DFT results

| crystal | case | theory | remark | result |
|---|---|---|---|---|
| Si-I | In substitutional paired with an interstitial C atom, total spin moment of 1 μB in the 0 charge state and 0 μB in the -1 charge state | HISS | - | mass-weighted displacement ΔQ between the charge states (0/-1) 1.05 amu^½ Å; largest displacement of an atom between the charge states (0/-1) 0.09 Å |
| 4H-SiC | Al dopant on a C site, quasi-cubic C site, spin moment 0 μB in charge state +5 and 1 μB in charge state +4 | hybrid DFT (HSE06) | it has rearranged away from the named sites; an unsure charge correction | mass-weighted displacement ΔQ between the charge states (+5/+4) 1.09 amu^½ Å; largest displacement of an atom between the charge states (+5/+4) 0.12 Å |
| monoclinic HfO2 | C dopant on an O site paired with a Si dopant on a Hf site, O site, CN = 4 (Hf), d_avg = 2.20 Å, M = 0 μB (q = +2), 1 μB (q = +1), metastable at q = +2 | DD-r2SCAN | it has rearranged away from the named sites; one charge is never the lowest (negative U) | mass-weighted displacement ΔQ between the charge states (+2/+1) 2.82 amu^½ Å; largest displacement of an atom between the charge states (+2/+1) 0.15 Å |
| hafnon (HfSiO4) | N dopant on an O site, spin-polarized, total moment 0 μB at charge state +5 and 1 μB at charge state +4, not the lowest-energy structure but a metastable one at charge state +4 | DFT (r2SCAN) | it has rearranged away from the named sites; the same atoms are lower as another defect; an unsure charge correction | mass-weighted displacement ΔQ between the charge states (+5/+4) 10.28 amu^½ Å; largest displacement of an atom between the charge states (+5/+4) 1.31 Å |